Simulation summary

According to r2SCAN meta-GGA, Cs2AgBiCl6 double perovskite [Fm-3m] has a c66 of 8.7 GPa.
According to r2SCAN meta-GGA, Eu1 F2 [Fm-3m] has a c66 of 31.7 GPa.
According to r2SCAN meta-GGA, B6 Eu1 [Pm-3m] has a c66 of 72.8 GPa.
According to r2SCAN meta-GGA, CuAl2-type Zr2Ni has a c66 of 4.4 GPa. In the lab, it shows a C66 of 9.66 GPa (single crystal, 293 K).
According to r2SCAN meta-GGA, Mn3Al2Si3O12 garnet has a c66 of 92.5 GPa.
At the r2SCAN meta-GGA level, Tl3AsSe3 [R3m] shows a c66 of 4.8 GPa.
According to r2SCAN meta-GGA, GdFeO3 [Pnma] has a c66 of 115 GPa.
At the r2SCAN meta-GGA level, Ni3 Sn4 [C2/m] shows a c66 of 50.2 GPa.
At the r2SCAN meta-GGA level, α-PbAlO(BO3) shows a c66 of 61.9 GPa.
According to r2SCAN meta-GGA, Gd1 O4 V1 [I41/amd] has a c66 of 14.6 GPa.